With BEEF-vdW on rev-vdW-DF2 geometries, we obtain for an ordered monolayer of the alkyne C12H5F17 (R-C≡CH → RCC* + ½ H2, R = 1H,1H,2H,2H-perfluorodecyl) on bare Ru(0001) (remark: not checked against measurements; a small difference, which magnifies errors) a reaction energy per additional molecule as coverage goes from 2.27 to 2.65 nm⁻² (negative if favourable) of -3.6 eV and a reaction energy per additional molecule as coverage goes from 2.65 to 3.17 nm⁻² (negative if favourable) of -3.1 eV.

Calculations on (100) cleavage through a layer of substitutional Pb on Mo sites in molybdenum (space group Im-3m, #229) (Γ_Pb = 2.52 nm⁻² (1 per 4 primitive 2D cells), cell charge q = 0, cleaved between atomic planes spaced by 1.58 Å) with RPBE on rescaled r2SCAN geometries (remark: the same calculation in r2SCAN missed its lab check; may be of another magnetic state) yield a change in relaxed work of separation per Pb atom (bulk-to-surface segregation energy, negative if embrittling) of -4.19 eV and a relative change in relaxed work of separation with respect to the pure crystal of -27.9 %.